compound & symmetry & case & method & surface energy per unit area [J m⁻²] \\
\hline
(11-21)-oriented boron iodide surface & No. 176 & - & r²SCAN+rVV10 & 0.1 \\
BaSc2F8 & C2 & (100) surface & r2SCAN & 0.6 \\
(331)-oriented fluorite-type nickel disilicide surface & - & spin-unpolarized & r2SCAN & 1.2 \\
FeCo intermetallic & No. 166 & (0001) slab & r2SCAN & 2.5 \\
(30-1)-oriented Cd2Si2SbP3 surface & No. 5 & - & r2SCAN & 0.7 \\
Mn3Pt intermetallic & No. 194 & (10-12) slab & r2SCAN & 1.7 \\
(001)-oriented tetragonal sodium tetrathiophosphate surface & - & - & r2SCAN & 0.3 \\
(201)-oriented α-germanium monoselenide surface & - & - & r²SCAN+rVV10 & 0.3 \\
yttrium silicide Y4Si3 & No. 220 & (321) slab & r2SCAN & 1.3 \\
titanium gallium carbide Ti3GaC2 & No. 194 & (20-21) slab & r2SCAN & 2.2 \\
Sr2RhO4 & I4/mmm & (001) surface & r2SCAN & 0.8 \\
(102)-oriented Ba3SrSb2O9 surface & No. 2 & - & r2SCAN & 1.0 \\
scandium nickel arsenide ScNi4As2 & No. 136 & (221) slab, spin-unpolarized & r2SCAN & 1.5 \\
(40-1)-oriented monoclinic aluminium niobate surface & - & - & r2SCAN & 0.9 \\
cobalt titanium silicide Co2TiSi & No. 225 & (111) slab & r2SCAN & 2.8 \\
Pt11In5 intermetallic & No. 10 & (014) slab & r2SCAN & 1.3 \\
Ti5In4Ga intermetallic & No. 123 & (103) slab & r2SCAN & 1.3 \\
LiLa2MoO6 & P21/c & (010) surface & r2SCAN & 0.9 \\
TaNb3Ni2 intermetallic & No. 42 & (001) slab, spin-unpolarized & r2SCAN & 2.6 \\
(210)-oriented LiMgSbO4 surface & No. 91 & - & r²SCAN+rVV10 & 1.5 \\
(11-1)-oriented AuAsO4 surface & No. 15 & - & r2SCAN & 0.5 \\
(13-2)-oriented ditungsten trinitride surface & No. 8 & - & r2SCAN & 2.6 \\
Ta3Nb2B6 & Amm2 & (115) surface & r2SCAN & 3.2 \\
lanthanum thorium silicide LaTh2Si6 & No. 141 & (112) slab & r2SCAN & 0.9 \\
(101)-oriented Cd2Si2As3P surface & No. 5 & - & r2SCAN & 0.7 \\
sodium zinc oxide Na2Zn2O3 & No. 96 & (100) slab & r2SCAN & 0.8 \\
thiospinel CuTi2S4 & Fd-3m & (100) surface & r2SCAN & 0.6 \\
(011)-oriented tetraarsenic trisulfide surface & No. 62 & - & r²SCAN+rVV10 & 0.1 \\
silver gallium aluminum sulfide Ag2GaAlS4 & No. 82 & (110) slab & r2SCAN & 0.5 \\
(30-1)-oriented Zn2Si2As3P surface & No. 5 & - & r2SCAN & 0.8 \\
La6FeTl2 intermetallic & No. 12 & (001) slab, spin-unpolarized & r2SCAN & 0.6 \\
(210)-oriented Ge3SiTe4 surface & No. 221 & - & r²SCAN+rVV10 & 0.4 \\